Al5NiCo2 in I4mm, (100) surface, 9.9 Å film
functional: r2SCAN meta-GGA
density of states within about 0.2 eV of the Fermi level: 0.491 states/eV per atom

InZnNi4Hf2, (10-10)-oriented slab, about 7 Å thick, with Pd for the outermost Ni
functional: r2SCAN meta-GGA
density of states within about 0.2 eV of the Fermi level: 0.643 states/eV per atom

HfAs in Cmcm, (001) surface, 10.9 Å film
functional: HSE06 hybrid DFT
density of states within about 0.2 eV of the Fermi level: 0.307 states/eV per atom

CuTi2H2 in I4/mmm, (100) surface, 9.3 Å film
functional: OFR2
density of states within about 0.2 eV of the Fermi level: 0.647 states/eV per atom

PtIrTiMg in I-4m2
functional: WC
density of states within about 0.2 eV of the Fermi level: 0.306 states/eV per atom
mean Fermi velocity: 6.090 10⁵ m/s

ScPd6Sn2 in P-62m
functional: DFT (PBEsol)
density of states within about 0.2 eV of the Fermi level: 0.319 states/eV per atom
shear modulus (Hill average): 45.78 GPa
Young's modulus (Hill average): 124.7 GPa
elastic constant C11: 240.5 GPa
elastic constant C12: 132.3 GPa
elastic constant C13: 118.8 GPa

Pd4InSb3 in Imm2, (010) surface, 11.2 Å film
functional: HSE06 hybrid DFT
density of states within about 0.2 eV of the Fermi level: 0.478 states/eV per atom

WTa2N3 in P-6m2, (11-20) surface, 4.4 Å film
functional: r2SCAN+SOC
density of states within about 0.2 eV of the Fermi level: 0.768 states/eV per atom

BaSrRhO3 in C2/m, (100) surface, 13.0 Å film
functional: DFT (PBEsol)
density of states within about 0.2 eV of the Fermi level: 0.360 states/eV per atom

Al6Cu2CoRu in P3m1, (11-20) surface, 6.1 Å film
functional: HSE06 hybrid DFT
density of states within about 0.2 eV of the Fermi level: 0.418 states/eV per atom

Sn4Au2Pd in C2/m, (010) surface, 4.2 Å film
functional: HSE12s
density of states within about 0.2 eV of the Fermi level: 0.493 states/eV per atom

Al4Cu3Ag2Ti in Cm, (010) surface, 4.1 Å film
functional: optPBE-vdW
density of states within about 0.2 eV of the Fermi level: 0.605 states/eV per atom

MoAg2Br6 in R-3, two-dimensional (2D) nanosheet, 1 layer
functional: DFT-LDA
density of states within about 0.2 eV of the Fermi level: 0.620 states/eV per atom
spin polarisation near the Fermi level: 99.43 %
largest spin moment on one atom: 1.678 μB

Sn2Al2Sr3 in Immm, (100) surface, 11.1 Å film
functional: HSE06 hybrid DFT
density of states within about 0.2 eV of the Fermi level: 0.577 states/eV per atom

CrRh2 in I4/mmm, (110) surface, 9.4 Å film
functional: MS-PBEl
density of states within about 0.2 eV of the Fermi level: 1.072 states/eV per atom

Bi3In2Ca2 in C2/m, (110) surface, 8.7 Å film
functional: r2SCAN+D3(BJ)+SOC
density of states within about 0.2 eV of the Fermi level: 0.527 states/eV per atom

Zn3PtCa, (110)-oriented slab, about 10 Å thick ({112} on the underlying tetragonal axes), with La for the outermost Ca
functional: DFT (PBEsol)
density of states within about 0.2 eV of the Fermi level: 0.487 states/eV per atom

BiLa2S in R-3m, (10-10) surface, 7.6 Å film
functional: SOGGA
density of states within about 0.2 eV of the Fermi level: 0.791 states/eV per atom

GaZn2Au in P4/mmm, (110) surface, 7.4 Å film
functional: vdW-DF2
remark: doubtful
density of states within about 0.2 eV of the Fermi level: 0.287 states/eV per atom

PtCo2Rh, (100)-oriented slab, about 7 Å thick, with Ni for the outermost Co
functional: r2SCAN meta-GGA
density of states within about 0.2 eV of the Fermi level: 1.086 states/eV per atom
spin polarisation near the Fermi level: -60.29 %
largest spin moment on one atom: 2.129 μB

Sc7Ge2Te2 in Imm2, (010) surface, 6.9 Å film
functional: HSE06 hybrid DFT
density of states within about 0.2 eV of the Fermi level: 0.700 states/eV per atom

Zr4YN4 in I4/m, (001) surface, 9.1 Å film
functional: r2SCAN+D3(BJ)-ATM
density of states within about 0.2 eV of the Fermi level: 0.478 states/eV per atom

Zn5Sc4Sr in P4/mmm, (110) surface, 9.6 Å film
functional: vdW-DF3-opt1
density of states within about 0.2 eV of the Fermi level: 1.043 states/eV per atom

HfNbPd, (100) film, about 8 Å thick (on the ordered crystal's own axes), with Ag for the outermost Pd
functional: HSE06 hybrid DFT
density of states within about 0.2 eV of the Fermi level: 0.550 states/eV per atom